{"formula": "(110)-oriented L21 Au2CuAl surface", "xc": "r²SCAN", "E_surf [J m-2]": 1.1}
{"formula": "BaMg2Sb2", "sg": "Pnma", "xc": "HSE", "calculated band gap [eV]": 1.3}
{"formula": "NaAlSi", "sg": "P4/nmm", "xc": "r2SCAN+rVV10", "ΔH_f [eV/atom]": -0.1}
{"formula": "Te3I", "sg": "C2/m", "xc": "rev-vdW-DF2", "volume per atom [Å^3/atom]": 35}
{"formula": "RbIrGe", "sg": "P4/nmm", "xc": "GGA-PBE", "crystal density [g/cm^3]": 5.90, "cohesive energy (E_coh) [eV/atom]": 4.21, "density of states at the Fermi level [per eV per atom]": 0.27}
{"formula": "(101)-oriented IrBe2B2 surface", "sg": "I4/mmm", "xc": "GGA-PBE", "E_surf [J m-2]": 0.9}
{"formula": "Co2PtCu", "sg": "P4/nmm", "xc": "r²SCAN", "remark": "the magnetic order is undecided", "maximum on-site magnetic moment [μB]": 2.13, "net magnetization [T]": 1.01, "absolute value of the spin polarization at E_F [%]": 55, "energy of the lowest non-ferromagnetic order relative to the ferromagnetic state [meV per magnetic atom]": 2}
{"formula": "MoB2P4", "sg": "P6_3mc", "xc": "HSE06 with spin-orbit coupling", "calculated band gap [eV]": 1.2}
{"formula": "Ni4Sb", "sg": "C2/m", "xc": "r²SCAN", "remark": "the magnetic order is undecided", "energy of the lowest non-ferromagnetic order relative to the ferromagnetic state [meV per magnetic atom]": 0.0}
{"formula": "RbAg2AsS4", "sg": "I222", "xc": "r2SCAN+rVV10", "total magnetic moment per atom [μB per atom]": 0.0}
{"formula": "Ba2CuFeO5", "sg": "Pmmm", "case": "pair: Cu Fe", "xc": "a learned potential, in random cells that it relaxed and DFT didn't", "ordering energy ΔE_ord from a machine-learned interatomic potential, in cells optimised with that potential and not with DFT [meV atom⁻¹]": 50}
{"formula": "Ni5Cu2", "sg": "C2/m", "xc": "r²SCAN", "remark": "the magnetic order is undecided", "total magnetic moment per atom [μB per atom]": 0.0}
{"formula": "(11-20)-oriented CsRbPtGe surface", "sg": "P3m1", "xc": "r2SCAN+rVV10", "E_surf [J m-2]": 0.4}
{"formula": "GaP–GaAs alloy (45% GaAs) with magnesium and tellurium doping levels of 10^18.5 and 10^18.2 cm⁻³, respectively, grown at 1000 °C (anion share 0.78, hydrogen pressure 10^−2 bar) and post-annealed at 500 °C", "xc": "VASP (PBEsol with hybrid band edges)", "log10 p (cm^-3)": 18.16, "log10 of the solid solubility limit in atoms/cm³": 18.91, "thermodynamic supersaturation [eV]": -0.203}
{"formula": "Ra3MgS3Br2", "sg": "P6_3/mcm", "xc": "r²SCAN", "calculated band gap [eV]": 3.3}
{"formula": "deuterium in rhodium containing 1000 ppm iridium at 175 °C", "xc": "PBE with harmonic transition-state theory and trapping", "log₁₀[D_app/(m² s⁻¹)]": -11.66}